Simulation summary

Crystal; System; Functional; Remark; Lowest resonant phonon-scattering frequency (sharp or broad, from the scattering phase shifts) [THz]
wurtzite gallium(III) nitride; F(i), charge state -1; r2SCAN + T-matrix; "not checked against measurements; the defect's scattering is probably a little low; a charged defect's resonance can depend on the cell's size"; 7.5